Calculated properties

r2SCAN meta-GGA gives RhPbF6 in R-3, no. 148 a volume per atom of 15.2 A^3/atom.
HISS predicts that SnInNaF6 in P312, no. 149 has a B0 of 21 GPa.